Crystal; System; Method; Remark; Onset of the O K-edge absorption (where the cross-section reaches 0.25 Mb) [eV]; Centroid of the O K-edge absorption (over 528 to 548 eV) [eV]; Peak energy of the O K-edge absorption (1st of 2 peaks) [eV]; Peak energy of the O K-edge absorption (2nd of 2 peaks) [eV]
amorphous InGaZnO_x (In/Ga/Zn molar ratio 1/1/4); O atom (neighbours Ga at 1.81 Å (which has 4 O), Zn at 1.95 Å (4 O), Zn at 1.95 Å (4 O)), quenched structure 5, no defects, broadening of 1 eV, energy axis shifted so the ZnO peak matches experiment; r²SCAN with half a core hole; "such values missed their lab check; a learned potential made the glass"; 532.19; 538.83; 536.8; 542.2